Calculated properties

When La2Zn6SiGe [Amm2] is calculated with MACE-MPA-0 (machine-learned potential), the transverse wave speed c$_T$ in a polycrystalline solid is 2.552 km s⁻¹ and the θ$_D$ from elastic constants is 313.4 K.
When Na3LiH4Se4 [P2] is calculated with DFT-r2SCAN, the transverse wave speed c$_T$ in a polycrystalline solid is 1.200 km s⁻¹ and the θ$_D$ from elastic constants is 141.6 K.
We ran DFT-PBEsol on CrPdAu$_2$ [P4/mmm] and found that its transverse wave speed c$_T$ in a polycrystalline solid is 1.898 km s⁻¹ and its θ$_D$ from elastic constants is 254.5 K.
When Cu$_3$Pt$_2$Ag$_4$ [Fmm2] is calculated with EAM (force field), the transverse wave speed c$_T$ in a polycrystalline solid is 1.874 km s⁻¹ and the θ$_D$ from elastic constants is 255.9 K.
We ran DFT-PBEsol on Cs$_2$Ga$_2$AsPO [Cm] and found that its transverse wave speed c$_T$ in a polycrystalline solid is 2.071 km s⁻¹ and its θ$_D$ from elastic constants is 233.1 K.
We ran SevenNet-0+D3(BJ) (machine-learned potential) on Sr$_2$Ag$_2$ZrSe$_4$S [Cm] and found that its transverse wave speed c$_T$ in a polycrystalline solid is 1.820 km s⁻¹ and its θ$_D$ from elastic constants is 210.7 K.
When Li$_6$AgPdGa$_4$Al$_6$ [P$\bar{6}$2m] is calculated with DFT-HSE06, the transverse wave speed c$_T$ in a polycrystalline solid is 2.899 km s⁻¹ and the θ$_D$ from elastic constants is 383.1 K.
We ran DFT-HSE06 on Y$_4$BSe$_2$S [Cmmm] and found that its transverse wave speed c$_T$ in a polycrystalline solid is 3.289 km s⁻¹ and its θ$_D$ from elastic constants is 385.1 K.
We ran Stillinger-Weber (force field) on Hg$_2$Zn$_3$CdS$_2$Se$_4$ [P1] and found that its transverse wave speed c$_T$ in a polycrystalline solid is 2.127 km s⁻¹ and its θ$_D$ from elastic constants is 244.7 K.
We ran MACE-MPA-0 (machine-learned potential) on Mg$_3$TiCo$_3$Rh [I2$_1$2$_1$2$_1$] and found that its transverse wave speed c$_T$ in a polycrystalline solid is 2.926 km s⁻¹ and its θ$_D$ from elastic constants is 403.9 K.
When GeCr2VSe2S4 [P1] is calculated with MACE-MPA-0 (machine-learned potential), the transverse wave speed c$_T$ in a polycrystalline solid is 2.693 km s⁻¹ and the θ$_D$ from elastic constants is 335.2 K.
We ran MACE-MPA-0 (machine-learned potential) on AgCo$_4$MnTe$_2$Se$_6$ [R3m] and found that its transverse wave speed c$_T$ in a polycrystalline solid is 2.099 km s⁻¹ and its θ$_D$ from elastic constants is 258.3 K.
When Pd$_3$Pt$_9$Al$_4$ [Amm2] is calculated with PET-OMat-S (machine-learned potential), the transverse wave speed c$_T$ in a polycrystalline solid is 2.122 km s⁻¹ and the θ$_D$ from elastic constants is 287.8 K.
We ran SevenNet-l3i5 (machine-learned potential) on Hf$_2$ZrC$_2$N [Cm] and found that its transverse wave speed c$_T$ in a polycrystalline solid is 3.616 km s⁻¹ and its θ$_D$ from elastic constants is 514.8 K.
We ran Stillinger-Weber (force field) on ordered Zn$_{0.125}$Hg$_{0.875}$Se$_{0.25}$Te$_{0.5}$S$_{0.25}$ [P1] and found that its transverse wave speed c$_T$ in a polycrystalline solid is 1.451 km s⁻¹ and its θ$_D$ from elastic constants is 157.9 K.
When Rb2InBiBrCl5 [P1] is calculated with PET-MAD-S 1.6 (machine-learned potential), the transverse wave speed c$_T$ in a polycrystalline solid is 1.232 km s⁻¹ and the θ$_D$ from elastic constants is 125.1 K.